{"formula": "Br4Cl2MnTl2", "sg": "I4/mmm", "xc": "DFT-r2SCAN", "net magnetization [μ_B/atom]": 0.3}
{"formula": "(100)-oriented CrNTi surface", "sg": "P4/nmm", "case": "film 5.9 angstroms in thickness", "xc": "MS1", "remark": "doubtful", "net magnetization [μ_B/atom]": 0.3}
{"formula": "(010)-oriented HO2Tb surface", "sg": "P2_1/m", "case": "film 3.6 angstroms in thickness", "xc": "DFT-HSE06", "net magnetization [μ_B/atom]": 1.5}
{"formula": "Fe7Ni3", "case": "(100) film, about 13 Å thick ({110} on the underlying cubic axes), with Co for the outermost Fe", "xc": "DFT-PBEsol", "net magnetization [μ_B/atom]": 1.8}
{"formula": "(101)-oriented Al3FeMn2 surface", "sg": "P4/mmm", "case": "film 8.1 angstroms in thickness", "xc": "DFT-r2SCAN", "remark": "doubtful", "net magnetization [μ_B/atom]": 1.2}
{"formula": "(110)-oriented HfMoO4 surface", "sg": "I4_1/amd", "case": "film 7.0 angstroms in thickness", "xc": "DFT-r2SCAN", "remark": "doubtful: two programs disagree under PBEsol", "net magnetization [μ_B/atom]": 0.3}
{"formula": "(100)-oriented CoFe2Ni2Pd surface", "sg": "C2/m", "case": "film 3.8 angstroms in thickness", "xc": "DFT-PBEsol", "net magnetization [μ_B/atom]": 1.6}
{"formula": "(311)-oriented InNi3 surface", "sg": "Pm-3m", "case": "film 5.6 angstroms in thickness", "xc": "DFT-r2SCAN", "net magnetization [μ_B/atom]": 0.3}
{"formula": "Au2MgMn", "sg": "P4/mmm", "xc": "DFT-PBEsol", "net magnetization [μ_B/atom]": 1.0}
{"formula": "Na2Cu2CrTe4", "sg": "C2/m", "case": "(010) surface, 4.0 Å film", "xc": "DFT-r2SCAN", "net magnetization [μ_B/atom]": 0.2}
{"formula": "HfNb2TiO8", "sg": "Cmm2", "xc": "DFT-PBEsol", "net magnetization [μ_B/atom]": 0.1}
{"formula": "RbLiRhF6", "sg": "P312", "case": "(11-20) surface, 7.9 Å film", "xc": "DFT-r2SCAN", "net magnetization [μ_B/atom]": 0.1}